Simulation summary

Task: estimate the r²SCAN with the gap of HSE06, with independent particles result for CaO2V in I4_1/amd, No. 141.
Answer: film extinction coefficient at 193 nm 0.31 and real part of the film's complex refractive index at 193 nm 2.20

Q: What does r²SCAN, with independent particles give for OV8 in I4/mmm, No. 139?
A: The film extinction coefficient at 193 nm is 2.36 and the real part of the film's complex refractive index at 193 nm is 0.92.

Task: estimate the r²SCAN+rVV10, with independent particles result for Cs2Ag2F5 in Imma.
Answer: film extinction coefficient at 193 nm 0.29 and real part of the film's complex refractive index at 193 nm 1.66

Task: estimate the r²SCAN+rVV10, with independent particles result for HfSb4Zr2 in I-42d, No. 122.
Answer: film extinction coefficient at 193 nm 2.28 and real part of the film's complex refractive index at 193 nm 1.49

Q: What does r²SCAN, with independent particles give for FGeNd in Cmcm, No. 63?
A: The film extinction coefficient at 193 nm is 1.94 and the real part of the film's complex refractive index at 193 nm is 1.36.

Q: What does r²SCAN, with independent particles give for La2O4Pt in I4/mmm, No. 139?
A: The film extinction coefficient at 193 nm is 1.22, the real part of the film's complex refractive index at 193 nm is 2.17 and the thickness for OD 3 at 193 nm is 86 nm.

Task: estimate the r²SCAN, with independent particles result for GeIrY in Pnma, No. 62.
Answer: film extinction coefficient at 193 nm 1.88, real part of the film's complex refractive index at 193 nm 1.94 and thickness for OD 3 at 193 nm 57 nm

Task: estimate the r²SCAN+rVV10, with independent particles result for BiIn2Te3 in P-3m1, No. 164.
Answer: film extinction coefficient at 193 nm 1.87 and real part of the film's complex refractive index at 193 nm 1.15

Q: What does r²SCAN, with independent particles give for Ni3Cu in Pm-3m?
A: The film extinction coefficient at 193 nm is 1.91 and the real part of the film's complex refractive index at 193 nm is 1.18.

Task: estimate the r²SCAN+rVV10, with independent particles result for InSn2Sb in I-42d.
Answer: film extinction coefficient at 193 nm 1.96, real part of the film's complex refractive index at 193 nm 0.73 and thickness for OD 3 at 193 nm 59 nm

Task: estimate the r²SCAN, with independent particles result for LiTi3N4 in Cmmm.
Answer: film extinction coefficient at 193 nm 1.78, real part of the film's complex refractive index at 193 nm 2.47 and thickness for OD 3 at 193 nm 58 nm

Q: What does r²SCAN, with independent particles give for MnCoAl5 in P4/mmm?
A: The film extinction coefficient at 193 nm is 2.57 and the real part of the film's complex refractive index at 193 nm is 1.00.

Q: What does r²SCAN, with independent particles give for Ca2Rh3Sb in R-3m, No. 166?
A: The film extinction coefficient at 193 nm is 1.63, the real part of the film's complex refractive index at 193 nm is 1.42 and the thickness for OD 3 at 193 nm is 67 nm.

Task: estimate the r²SCAN+rVV10, with independent particles result for Mg5Sn2 in P42/mnm.
Answer: film extinction coefficient at 193 nm 1.78 and real part of the film's complex refractive index at 193 nm 0.31

Task: estimate the r²SCAN, with independent particles result for Mn3GeC in Pm-3m.
Answer: film extinction coefficient at 193 nm 2.14 and real part of the film's complex refractive index at 193 nm 1.56

Task: estimate the r²SCAN, with independent particles result for In4Li3Sc in R-3m, No. 166.
Answer: film extinction coefficient at 193 nm 1.90, real part of the film's complex refractive index at 193 nm 0.57 and thickness for OD 3 at 193 nm 62 nm

Q: What does r²SCAN+rVV10 with the gap of HSE06, with independent particles give for K2S5Si2 in C2/c, No. 15?
A: The film extinction coefficient at 193 nm is 1.00 and the real part of the film's complex refractive index at 193 nm is 2.46.

Task: estimate the r²SCAN, with independent particles result for Al4FeSm in Pmma, No. 51.
Answer: film extinction coefficient at 193 nm 2.41 and real part of the film's complex refractive index at 193 nm 1.13

Task: estimate the r²SCAN, with independent particles result for OSc2 in I4_1/amd, No. 141.
Answer: film extinction coefficient at 193 nm 1.15 and real part of the film's complex refractive index at 193 nm 1.14

Task: estimate the r²SCAN+rVV10, with independent particles result for BiCaRh in Pnma, No. 62.
Answer: film extinction coefficient at 193 nm 1.72 and real part of the film's complex refractive index at 193 nm 1.81

Task: estimate the r²SCAN, with independent particles result for Dy3Ga9Li2 in Immm, No. 71.
Answer: film extinction coefficient at 193 nm 2.28 and real part of the film's complex refractive index at 193 nm 0.87

Task: estimate the r²SCAN+U with the gap of HSE06, with independent particles result for NiO4Se in Cmcm, No. 63.
Answer: film extinction coefficient at 193 nm 0.58 and real part of the film's complex refractive index at 193 nm 2.28

Q: What does r²SCAN, with independent particles give for CuLaMg4 in P-62m, No. 189?
A: The film extinction coefficient at 193 nm is 1.68 and the real part of the film's complex refractive index at 193 nm is 0.44.

Q: What does r²SCAN, with independent particles give for NiO3Sr in Pm-3m, No. 221?
A: The film extinction coefficient at 193 nm is 0.34 and the real part of the film's complex refractive index at 193 nm is 1.21.

Q: What does r²SCAN, with independent particles give for C2OZr4 in C2/m, No. 12?
A: The film extinction coefficient at 193 nm is 1.85, the real part of the film's complex refractive index at 193 nm is 1.89 and the thickness for OD 3 at 193 nm is 57 nm.

Task: estimate the r²SCAN, with independent particles result for Cd3Ho2Pt2 in Cmmm, No. 65.
Answer: film extinction coefficient at 193 nm 1.67, real part of the film's complex refractive index at 193 nm 0.96 and thickness for OD 3 at 193 nm 68 nm

Task: estimate the r²SCAN, with independent particles result for AlCoGa4 in I4/mcm, No. 140.
Answer: film extinction coefficient at 193 nm 2.56 and real part of the film's complex refractive index at 193 nm 0.74

Q: What does r²SCAN, with independent particles give for Ca3Ge3Ni in C2/m, No. 12?
A: The film extinction coefficient at 193 nm is 1.76, the real part of the film's complex refractive index at 193 nm is 1.38 and the thickness for OD 3 at 193 nm is 62 nm.

Q: What does r²SCAN, with independent particles give for CaGe2Ni2 in I4/mmm, No. 139?
A: The film extinction coefficient at 193 nm is 1.77, the real part of the film's complex refractive index at 193 nm is 1.73 and the thickness for OD 3 at 193 nm is 61 nm.

Q: What does r²SCAN, with independent particles give for CsHg2Tl9 in I41/amd?
A: The film extinction coefficient at 193 nm is 1.44, the real part of the film's complex refractive index at 193 nm is 0.63 and the thickness for OD 3 at 193 nm is 81 nm.

Task: estimate the r²SCAN, with independent particles result for Cu3BSe4 in I-42m.
Answer: film extinction coefficient at 193 nm 1.45 and real part of the film's complex refractive index at 193 nm 2.15

Q: What does r²SCAN with the gap of HSE06, with independent particles give for O12WY6 in R-3, No. 148?
A: The film extinction coefficient at 193 nm is 0.51 and the real part of the film's complex refractive index at 193 nm is 2.01.